| Crystal | Case | Theory | Remark | In 1s XPS binding energy shift (initial-state approximation) referenced to the mean of all In sites in the defect-free film [eV] | Initial-state contribution to the In 1s binding energy shift, referenced to the same atom with no defect present [eV] |
|---|---|---|---|---|---|
| InGaZnO<sub>4</sub> (amorphous, quench rate = 3 K/ps) | In atom (bonded to 4 O and 1 H; to 5 O without the defect; 1.83 Å from the defect) at interstitial H (charge -1; as H on metal; nearest metals Zn at 1.6 Å, In at 1.8 Å, In at 3.4 Å, In at 3.4 Å and Zn at 3.4 Å) | r²SCAN | not checked against measurements; a learned potential made the glass; usually not the lowest form at this charge; includes a lasting rearrangement of the glass; without the cell's charged background, about 0.2 eV higher per unit of positive charge; with the core hole its sign may differ | -0.03 | 0.07 |